Formula; Space group; Method; Result
monoclinic Sn6As2Te3S; No. 12; r2SCAN+rVV10; "band centre from the Fermi level (filled shells, As 4p) -3.18 eV; electrons per atom (filled shells, Te 5s) 1.8; band centre from the Fermi level (filled shells, Te 5s) -11.46 eV; electrons per atom (filled shells, Te 5p) 4.3; band centre from the Fermi level (filled shells, Te 5p) -3.03 eV; electrons per atom (filled shells, S 3p) 4.6"
monoclinic KYbGeSe4; No. 4; r2SCAN+rVV10; "band centre from the Fermi level (filled shells, Ge 4s) -9.37 eV; electrons per atom (filled shells, Ge 4p) 2.3; electrons per atom (filled shells, Se 4p) 4.6; band centre from the Fermi level (filled shells, Se 4p) -1.93 eV"
rhombohedral BaSn2As2; No. 166; r2SCAN+rVV10; "band centre from the Fermi level (filled shells, As 4s) -11.14 eV; electrons per atom (filled shells, As 4p) 4.1; band centre from the Fermi level (filled shells, As 4p) -3.10 eV"
monoclinic Y4W2Ge3C3; No. 15; DFT (r2SCAN); "band centre from the Fermi level (filled shells, Ge 4p) -3.31 eV; electrons per atom (filled shells, C 2p) 3.2; band centre from the Fermi level (filled shells, C 2p) -3.59 eV"
monoclinic La3CS2; No. 15; DFT (r2SCAN); band centre from the Fermi level (filled shells, S 3p) -4.31 eV
Ca2Ni4InAs3; P-4m2; DFT (r2SCAN); "band centre from the Fermi level (filled shells, As 4s) -11.82 eV; electrons per atom (filled shells, As 4p) 4.1; band centre from the Fermi level (filled shells, As 4p) -4.09 eV"
monoclinic La6Bi2AsTe3; No. 12; r2SCAN+rVV10; "band centre from the Fermi level (filled shells, Te 5s) -12.05 eV; electrons per atom (filled shells, Te 5p) 4.4; band centre from the Fermi level (filled shells, Te 5p) -3.81 eV"
rhombohedral La8SiSe4S3; No. 166; r2SCAN+rVV10; "band centre from the Fermi level (filled shells, Se 4p) -4.18 eV; electrons per atom (filled shells, S 3p) 4.5; band centre from the Fermi level (filled shells, S 3p) -4.65 eV"
Cr5SnS8; Cm; DFT (r2SCAN); band centre from the Fermi level (filled shells, S 3p) -4.13 eV
monoclinic Sn4Se3S2; No. 12; r2SCAN+rVV10; band centre from the Fermi level (filled shells, S 3p) -3.37 eV
BaLaMnSe3; Cmcm; r2SCAN+rVV10; "band centre from the Fermi level (filled shells, Mn 3d) -3.78 eV; electrons per atom (filled shells, Se 4p) 4.9; band centre from the Fermi level (filled shells, Se 4p) -4.16 eV"
monoclinic SnIrSe4; No. 12; r2SCAN+rVV10; band centre from the Fermi level (filled shells, Se 4p) -2.84 eV